First-principles data

| Formula | Space group | Functional | Calculated smallest valence-to-conduction band gap at the same k-point [eV] |
|---|---|---|---|
| Al3PAs2 | Pmm2 | r2SCAN meta-GGA | 1.742 |